First-principles data

PET-OMat-S (machine-learned potential) run on Cd3 S2 Se2 Zn1 (space group Cmm2) finished: V/N = 26.3 Å^3/atom
GGA-PBEsol run on Cr1 N2 Nb1 (space group R3̄m), pressure: 10 GPa finished: V/N = 9.1 Å^3/atom